Compound; Space group; Method; Calculated band gap [eV]
IrSrO4; Pbcn; DFT-HSE06; 2.02
V2Ti2NiN3; Cmcm; DFT-r2SCAN; 0.00